{"formula": "trigonal W7Mo2", "sg": "P-3m1", "xc": "DFT (PBEsol)", "average DOS within approximately ±0.2 eV of the Fermi level [states/eV per atom]": 0.495}